With r2SCAN+rVV10, we obtain for the band of the rock of CH3 bonded to N (mixed with the antisymmetric N-C stretch of CH3 bonded to N; the 2nd highest in wavenumber of 4 such; 3 modes per cell) at the reacting site after the step N-H* + HfCp(NMe2)3 → N-Hf(C5H5)(NMe2)2* + HNMe2 on β-Si3N4(0001) with surface densities of 6.0 nm⁻² for NH2 and 6.0 nm⁻² for NH (in-plane cell area of 1.5 nm²) (remark: such values missed their lab check in r2SCAN+rVV10; the product may have lower forms) an ω_harm (intensity-weighted mean) of 1151 cm⁻¹ and a harmonic wavenumber ν̃ of the deuterated analogue (D instead of H) of 985 cm⁻¹.
With PBEsol, we obtain for the band of the rock of GeH3 bonded to Ge (2 modes per cell) at the reacting site before the step GeH3* → GeH* + H2(g) (at the two atoms of one dimer (Ge-GeH3 and Ge-H)) on Ge(001)-2×1 with adsorbed H on all spectator sites (in-plane cell area of 2.6 nm²) an ω_harm (intensity-weighted mean) of 432 cm⁻¹.
Calculations on the band of the antisymmetric Si-Cl stretch of Cl bonded to Si (one mode per cell) at the reacting site after the step O-H* + SiHCl3 → O-SiHCl2* + HCl on amorphous SiO2 with 4.1 OH per nm² (1.5 nm² cell) with r2SCAN+rVV10 (remark: such values missed their lab check in r2SCAN+rVV10; one small patch, and a learned potential made the glass; the product may have lower forms) yield a band position (harmonic approximation) of 579 cm⁻¹ and a harmonic wavenumber ν̃ of the deuterated analogue (D instead of H) of 545 cm⁻¹.
Calculations on the band of the antisymmetric deformation of CH3 bonded to N (mixed with the antisymmetric deformation of CH3 bonded to Si; 4 modes per cell) at the reacting site after the step SiMe3(NMe2) → SiMe3* + NMe2* on pristine α-Al2O3(0001) (in-plane cell area of 1.4 nm²) with PBEsol (remark: such values missed their lab check in r2SCAN+rVV10; the product may have lower forms) yield an ω_harm (intensity-weighted mean) of 1413 cm⁻¹.
With RPBE at r2SCAN's lattice, we obtain for the H interstitial paired with the H interstitial in HfSiO4 (No. 141) (charge -2, C2 symmetry, local vibrational mode: the 3rd highest of 4, shared by the defect's H and H) a harmonic wavenumber ν̃ of 1333 cm⁻¹.
With r2SCAN+rVV10, we obtain for the band of the antisymmetric N-C stretch of CH3 bonded to N (mixed with the rock of CH3 bonded to N; 2 modes per cell) at the reacting site after the step Si-H* + HfCp(NMe2)3 → Si-Hf(C5H5)(NMe2)2* + HNMe2 on 2×1-reconstructed (100) face of silicon with one hydrogen atom chemisorbed on every dimer atom (in-plane cell area of 1.2 nm²) (remark: the product may have lower forms) an ω_harm (intensity-weighted mean) of 1172 cm⁻¹.
With r2SCAN, we obtain for the C self-interstitial paired with the O interstitial in 4H-SiC (4H polytype, charge +1, Cs symmetry, local vibrational mode: the 2nd highest of 4, shared by the defect's C and O) a harmonic wavenumber ν̃ of 1097 cm⁻¹, a harmonic wavenumber ν̃ with the defect's carbon-12 atom replaced by carbon-13 of 1080 cm⁻¹, a harmonic vibrational frequency with ¹⁸O substituted for ¹⁶O at the defect O atom of 1094 cm⁻¹ and a harmonic frequency with ¹³C replacing one ¹²C atom 1.47 Å from the defect's O of 1084 cm⁻¹.
With PBEsol at r2SCAN's lattice, we obtain for a B-on-Mg substitution paired with a Na-on-Mg substitution in MgO (charge 0, Cs symmetry, local vibrational mode: the highest of 4) (remark: its lab check passed, but had no case like this) a harmonic wavenumber ν̃ of 1175 cm⁻¹.
With r2SCAN+rVV10, we obtain for the band of the antisymmetric Hf-O stretch of O bonded to three Hf (mixed with the Hf-F stretch of F bonded to Hf; skeletal bend at Hf bonded to F and five O; one mode per cell) on amorphous HfO2 with 6.7 F atoms/nm² (in-plane cell area of 1.2 nm²) (remark: such values missed their lab check in r2SCAN+rVV10; one small patch, and a learned potential made the glass) a band position (harmonic approximation) of 693 cm⁻¹.
With r2SCAN, we obtain for N on Ga's site in wurtzite GaN (P63mc) (charge +2, Cs symmetry, local vibrational mode: the 2nd highest of 7) a harmonic wavenumber ν̃ of 920 cm⁻¹, a harmonic LVM frequency (defect nitrogen as ¹⁵N instead of ¹⁴N) of 900 cm⁻¹ and a harmonic wavenumber ν̃ with one nitrogen-14 atom 1.30 Å from the defect's nitrogen replaced by nitrogen-15 of 915 cm⁻¹.
Calculations on a Cu-on-Zn substitution paired with the H interstitial in ZnO (charge +1, Cs symmetry, local vibrational mode: the 3rd highest of 4, a bend or wag of H across its bond to O) with HSE06 at r2SCAN's lattice yield a harmonic wavenumber ν̃ of 676 cm⁻¹.
Calculations on the band of the wag of CH2 bonded to C and S (mixed with the rock of CH3 bonded to C; one mode per cell) at the reacting site after the step EtSH → SEt* + H* (EtSH dissociates at a bond to H) on bare Ru(0001) (1.0 nm² cell) with r2SCAN+rVV10 (remark: such values missed their lab check in r2SCAN+rVV10; the product may have lower forms) yield a band position (harmonic approximation) of 1238 cm⁻¹ and a harmonic wavenumber ν̃ of the deuterated analogue (D instead of H) of 989 cm⁻¹.
Calculations on the band of the symmetric C-H stretch of CH3 bonded to C (3 modes per cell) at the reacting site after the step N-H* + Hf(NEtMe)4 → N-Hf(NEtMe)3* + HNEtMe on AlN(10-10), with one NH2 on each top Al and one H on each top N (0.9 nm² cell) with PBEsol (remark: the product may have lower forms) yield an ω_harm (intensity-weighted mean) of 2940 cm⁻¹.
With rev-vdW-DF2, we obtain for the band of the antisymmetric Mo-O stretch of O bonded to Mo and Zr (2 modes per cell) at the reacting site after the step O-H* + MoO2Cl2 → O-MoO2Cl* + HCl on (-111) facet of monoclinic ZrO2 hydroxylated to 4.5 bridging OH sites per nm² (in-plane cell area of 1.3 nm²) (remark: such values missed their lab check in r2SCAN+rVV10; the product may have lower forms) an ω_harm (intensity-weighted mean) of 801 cm⁻¹.
With r2SCAN, we obtain for the H interstitial paired with the H interstitial in 2H-WS2 (2H polytype, at the measured lattice, charge 0, C2h symmetry, local vibrational mode: the 5th highest of 5, a hindered rotation of H2, far from harmonic) (remark: may lie within the host's longitudinal optical band) a harmonic wavenumber ν̃ of 459 cm⁻¹.
Calculations on gaseous MoH2Cl (name: chlorodihydridomolybdenum) with ωB97X-D3(BJ) yield a harmonic wavenumber of normal mode 1 of 6 in order of increasing frequency of 323 cm⁻¹, a harmonic wavenumber of normal mode 2 of 6 in order of increasing frequency of 395 cm⁻¹, a harmonic wavenumber of normal mode 3 of 6 in order of increasing frequency of 414 cm⁻¹, a harmonic wavenumber of normal mode 4 of 6 in order of increasing frequency of 584 cm⁻¹, a harmonic wavenumber of normal mode 5 of 6 in order of increasing frequency of 1917 cm⁻¹ and a harmonic wavenumber of normal mode 6 of 6 in order of increasing frequency of 1948 cm⁻¹.
With r2SCAN, we obtain for the C interstitial in zinc-blende Si0.5Ge0.5 (No. 216) (an ordered alloy, charge -1, Cs symmetry, local vibrational mode: the highest of 3) a harmonic wavenumber ν̃ of 1029 cm⁻¹, a harmonic wavenumber for a supercell of 64 lattice sites with single-k-point sampling of 1040 cm⁻¹ and a harmonic wavenumber ν̃ with the defect's carbon-12 atom replaced by carbon-13 of 996 cm⁻¹.